Computed values

Compound; Symmetry; Theory; Result
Ga4ON3; P-43m; DFT (r2SCAN); reflectance difference between polarizations at 555 nm 0 points
NiPd3O8; P-3m1; DFT (r2SCAN); "G-modulus 41 GPa; Young modulus 100 GPa"
potassium indium double tungstate; P-3m1; r²SCAN, of the electrons alone, at long wavelengths; "birefringence Δn 0.035; refractive index 1.679"
ScBr2Cl; C2/m; TASK; calculated difference between the minimum direct gap and the fundamental gap with the TASK functional 0.02 eV
FeAl4N5; I-4; DFT (r2SCAN); "calculated density 3.64 g/cc; energy above the convex hull of competing phases 77 meV atom⁻¹; energy of cohesion 5.56 eV per atom"
BaFeN3; Cmcm; DFT (r2SCAN); energy of the lowest non-ferromagnetic order relative to the ferromagnetic state -415.7 meV per magnetic atom
ordered Zr0.75Ti0.25N; I4/mmm; DFT (r2SCAN); magnetic moment per atom 0.00 Bohr magnetons per atom
TiSiTe; I4/mmm; the Boltzmann equation for a metal (r²SCAN, scaled by Ziman's formula, with PBEsol's spin-orbit correction); Ziman resistivity ρ_e-ph at T = 77 K (r²SCAN plus SOC correction, if any) 2.90 μΩ·cm